First-principles data

gaseous FeS2, name: iron disulfide by PBE0-D3(BJ)//ωB97X-D3(BJ) (remark: not checked against measurements; a ground state's spin is unsure) => vertical IE 9.19 eV, ionization energy (adiabatic, cation rearranged) 7.05 eV, vertical electron affinity 3.20 eV, EA_adiab 3.56 eV
Si(100)-(2×1) with two Cl per dimer, one on each dimer atom, reaction Cl* + SiH3Me → H* + SiH2MeCl (SiH3Me = methylsilane), A = 1.18 nm² per cell by HSE06-D3(BJ)//r2SCAN+rVV10 (remark: r2SCAN+rVV10 missed its lab check on barriers) => activation energy from the adsorbed state 1.44 eV, transition-state energy relative to the separated reactants 1.21 eV